{"formula": "a-Ga-Zn-O (cation ratio Ga:Zn = 5:1)", "case": "Ga atom (bonded to 4 O; 3.61 Å from the defect) at an O vacancy (charge +2; the missing O was bonded to 2 Ga and 1 Zn; nearest metals Ga at 1.6 Å, Ga at 2.4 Å, Zn at 2.8 Å, Ga at 3.4 Å and Ga at 3.6 Å)", "xc": "LAK on r²SCAN geometries", "remark": "such values missed their lab check; a learned potential made the glass", "⁷¹Ga quadrupolar coupling constant C_Q [MHz]": -11.2}